DFT results

Within r2SCAN+rVV10, the band of the bend of OH bonded to Al (the higher in wavenumber of 2 such; one mode per cell) at the reacting site before the step Al-O-H* + Hf(NMe2)4 → Al-O-Hf(NMe2)3* + HNMe2 (earlier: AlMe3 monomer binds at O-H and loses Me as CH4, then H2O replaces the grafted group's Me with OH, releasing CH4 (twice)) on α-cristobalite SiO2(101) with 4.9 single silanols per nm² (1.6 nm² cell) (remark: less sure, as it couples to atoms that were held) is found to have a contrib. of named motion to band of 60 %.